Calculated properties

Ca2PN3 (space group Cmce); HSE06, on the structure from r2SCAN; electronic permittivity in HSE06 4.51
CsSrTeCl (space group P4/nmm, tetragonal); HSE06, on the structure from r2SCAN+rVV10; electronic permittivity in HSE06 3.71
chalcopyrite CuBSe2 (space group I-42d, tetragonal); HSE06, on the structure from HSEsol; electronic permittivity in HSE06 7.80
CuPN2 (space group I-42d, tetragonal); HSE06, on the structure from r2SCANh; electronic permittivity in HSE06 5.39
TlFeF6 (space group R-3); HSE06, on the structure from r2SCAN+U; electronic permittivity in HSE06 2.60
Cu2MgS2 (space group P-3m1, trigonal); HSE06, on the structure from HSEsol; electronic permittivity in HSE06 6.70
BaMg2Mo3O12 (space group R-3c, rhombohedral); HSE06, on the structure from r2SCAN+U; electronic permittivity in HSE06 2.75
SiB3 (space group P2/m, monoclinic); HSE06, on the structure from r2SCAN; electronic permittivity in HSE06 9.68